First-principles data

BEEF-vdW, on RPBE's structures run on (110)-oriented half-Heusler NbCoSb surface finished: adsorption energy of H by BEEF-vdW = -0.52 eV, adsorption energy of OH by BEEF-vdW = -1.41 eV, adsorption energy of H less that of OH by BEEF-vdW = 0.88 eV
BEEF-vdW, on RPBE's structures run on Mo2NiB2 (Immm), (112) surface finished: adsorption energy of H by BEEF-vdW = -0.64 eV
BEEF-vdW, on RPBE's structures run on (110)-oriented TcSi surface (P2_13) finished: adsorption energy of H by BEEF-vdW = -0.32 eV, adsorption energy of CO by BEEF-vdW = -1.67 eV, adsorption energy of H less that of CO by BEEF-vdW = 1.35 eV
BEEF-vdW, on RPBE's structures run on (001)-oriented TiWCu surface (P4/nmm) finished: adsorption energy of H by BEEF-vdW = -0.66 eV
BEEF-vdW, on RPBE's structures run on (110)-oriented Zr2NbSi2 surface (P4/mbm), slab: large finished: adsorption energy of H by BEEF-vdW = -1.04 eV
BEEF-vdW, on RPBE's structures run on (111)-oriented Pt3In7 surface (Im-3m), slab: large finished: adsorption energy of H by BEEF-vdW = 0.15 eV, adsorption energy of CH3 by BEEF-vdW = 0.95 eV, adsorption energy of H less that of CH3 by BEEF-vdW = -0.80 eV
BEEF-vdW, on RPBE's structures run on (01-11)-oriented Mg2Pt2Ga surface (P-3m1), slab: large finished: adsorption energy of H by BEEF-vdW = -0.16 eV, adsorption energy of CO by BEEF-vdW = -0.74 eV, adsorption energy of H less that of CO by BEEF-vdW = 0.58 eV
BEEF-vdW, on RPBE's structures run on (110)-oriented TaTc surface (Pm-3m) finished: adsorption energy of H by BEEF-vdW = -0.75 eV
BEEF-vdW, on RPBE's structures run on (0001)-oriented Co2GaGe2 surface (P-3m1) finished: adsorption energy of H by BEEF-vdW = 0.11 eV, adsorption energy of CO by BEEF-vdW = -1.25 eV, adsorption energy of H less that of CO by BEEF-vdW = 1.36 eV
BEEF-vdW, on RPBE's structures run on SrCu9Si4 (I4/mcm), (001) surface, slab: large finished: adsorption energy of H by BEEF-vdW = -0.02 eV, adsorption energy of S by BEEF-vdW = -1.50 eV, adsorption energy of H less that of S by BEEF-vdW = 1.49 eV
BEEF-vdW, on RPBE's structures run on (001)-oriented Dy3Ni3Ga8 surface (Immm) finished: adsorption energy of H by BEEF-vdW = -0.17 eV, adsorption energy of CO by BEEF-vdW = -1.11 eV, adsorption energy of H less that of CO by BEEF-vdW = 0.95 eV
BEEF-vdW, on RPBE's structures run on HfNi2Si3 (I4/mmm), (001) surface, slab: large finished: adsorption energy of H by BEEF-vdW = -0.53 eV